1. bixbyite In2O3 (space group Ia-3), substitutional P impurity at the O site (P_O), q = +3, P relaxed off-site to a vacancy–interstitial-like geometry, no electron–phonon scattering, defect density 1e20 cm⁻³: HSE06 (partly with r²SCAN force constants) + T-matrix and Boltzmann transport (remark: the same calculation in r2SCAN missed its lab check on dopants that give free carriers; the defect's scattering is probably a little low) reduction of the lattice thermal conductivity at 300 K 40 %, added thermal resistivity at 300 K 52 m K/kW
2. MgO, substitutional Cr impurity at the Mg site (Cr_Mg), charge state 0, 4 unpaired spins, defect concentration 1e20 cm⁻³: r²SCAN + T-matrix and Boltzmann transport (remark: this method missed its lab check; leaves out scattering by the defect's spin or reorientation; may not be converged in the phonon mesh) reduction of the lattice thermal conductivity at 300 K 24 %, added thermal resistivity at 300 K 5.8 m K/kW
3. ZnTe, substitutional Ge impurity at the Te site (Ge_Te), -2 charge state, 1 × 10²⁰ defects per cm³, excluding phonon scattering by free carriers: HSE06 (partly with r²SCAN force constants) + T-matrix and Boltzmann transport (remark: the same calculation in r2SCAN missed its lab check on dopants that give free carriers; the defect's scattering is probably a little low; the change in the bonds probably reaches beyond the atoms calculated) reduction of the lattice thermal conductivity at 300 K 19 %, added thermal resistivity at 300 K 13 m K/kW
4. ZnInGaO4 (space group R3m), Mn on Zn's site, ordered model, charge +3, 2 unpaired electrons, no free-carrier scattering, 1e20 defects/cm³, averaged over directions: PBEsol (partly with r²SCAN force constants) + T-matrix and Boltzmann transport (remark: the same calculation in r2SCAN missed its lab check on dopants that give free carriers; the defect's scattering is probably a little low; leaves out scattering by the defect's spin or reorientation; the real, disordered material conducts heat much less well; probably a little high, from the phonon mesh) reduction of the lattice thermal conductivity at 300 K 30 %, added thermal resistivity at 300 K 19 m K/kW
5. ZnO, substitutional Co impurity at the Zn site (Co_Zn), 1 × 10^20 defects per cm^3, each with charge +1 and 4 unpaired electrons, no scattering by free carriers, mean over crystal directions: r²SCAN + T-matrix and Boltzmann transport (remark: this method missed its lab check on dopants that give free carriers; the defect's scattering is probably a little low; leaves out scattering by the defect's spin or reorientation; the change in the bonds probably reaches beyond the atoms calculated) reduction of the lattice thermal conductivity at 300 K 9.1 %, added thermal resistivity at 300 K 2.1 m K/kW
6. 4H-SiC (space group P63mc), substitutional Al impurity at the C site (Al_C), 4H polytype, Al on the hexagonal C site and relaxed off it, resembling an interstitial next to a vacancy, q = +3, 2 unpaired electrons, carrier scattering excluded, 1e20 defects/cm³, averaged over directions: PBEsol (partly with r²SCAN force constants) + T-matrix and Boltzmann transport (remark: the same calculation in r2SCAN missed its lab check on dopants that give free carriers; the defect's scattering is probably a little low; leaves out scattering by the defect's spin or reorientation; from a small supercell, whose images affect the defect strongly) reduction of the lattice thermal conductivity at 300 K 72 %, added thermal resistivity at 300 K 5.9 m K/kW
7. AlN, substitutional Cr impurity at the Al site (Cr_Al), defect conc. 1E20/cm³, zero charge, 3 unpaired e⁻, directional avg.: HSE06 (partly with r²SCAN force constants) + T-matrix and Boltzmann transport (remark: the same calculation in r2SCAN missed its lab check; leaves out scattering by the defect's spin or reorientation; from a small supercell, whose images affect the defect strongly; the force constants are rough) reduction of the lattice thermal conductivity at 300 K 59 %, added thermal resistivity at 300 K 4.2 m K/kW
8. tetragonal rutile SnO2, substitutional Ga impurity at the Sn site (Ga_Sn), defect charge +1, conc. 1E20 cm-3, w/o free-carrier scattering, directional avg.: HSE06 (partly with r²SCAN force constants) + T-matrix and Boltzmann transport (remark: the same calculation in r2SCAN missed its lab check on dopants that give free carriers; the defect's scattering is probably a little low) reduction of the lattice thermal conductivity at 300 K 33 %, added thermal resistivity at 300 K 10 m K/kW